low-density a-InGaZnO<sub>4</sub> model with ρ = 5.24 g·cm⁻³, In atom (bonded to 5 O; 4.00 Å from the defect) at an O vacancy holding one H (charge +1; as H on metal; the missing O was bonded to 1 In and 2 Zn; nearest metals Zn at 1.8 Å, In at 2.2 Å, Zn at 2.9 Å, Ga at 3.1 Å and Ga at 3.2 Å) by LAK on r²SCAN geometries (remark: such values missed their lab check, which had only other elements; a learned potential made the glass; the sign means little, as η is near 1) → quadrupole coupling constant C_Q of ¹¹⁵In 88 MHz